When hexagonal ordered NbSe0.25S0.75 (P-6m2, hexagonal) is calculated with PET-OMAD-S (machine-learned potential), the bulk modulus B is 164 GPa.

When trigonal ordered In0.25Ga0.75P0.5Sb0.5 (P3m1, trigonal) is calculated with HSE06, the DOS within ~0.2 eV of EF is 0.019 states/eV per atom.